formula, system, method, remark, result
"Si(100)-(2×1), with one H on each dimer atom", "etch step H2O2(g) → H2O (near the surface, with no covalent bond to it) + O (on the site's neighbour Si and a further Si), with the surface's Si-Si parted (the first reaction of H2O2 near the Si-Si back bond of (*Si)2(*SiH)SiH; biaxially strained by -2%), 1.14 nm² cell", rev-vdW-DF2//r2SCAN+rVV10, not checked against measurements, adsorption energy before reaction (negative if bound) -0.25 eV
amorphous SiO2 with 4.1 F per nm², "etch step (*O)3SiF + CHF3(g) → (*O)2SiF2 + *OCHF2 (CHF3 breaking the Si-O back bond), at the Si that starts bonded to F at 1.56, O at 1.61, O at 1.62 and O at 1.64 Å, whose 1.64 Å bond breaks, 1.45 nm² cell", HSE06-D3(BJ)//r2SCAN+rVV10 with a CCSD(T) cluster correction, "not checked against measurements; one patch of a glass that a learned potential made; one site of one small amorphous model; the surface is metastable, as it has a lower form", adsorption energy before reaction (negative if bound) -0.32 eV; reaction energy (from the separated reactants to the product) -1.30 eV
uncovered Ge(100)-p(2×2) with buckled surface dimers, "reaction Ta(NMe2)5 → Ta(NMe2)4* + NMe2* (dissociative adsorption), surface supercell of 1.28 nm²", HSE06-D3(BJ)//r2SCAN+rVV10, not checked against measurements, "adsorption energy before reaction (negative if bound) -1.52 eV; reaction energy (from the separated reactants to the product) -2.19 eV; reaction energy (from the separated reactants to the product, at the best site found) -2.33 eV"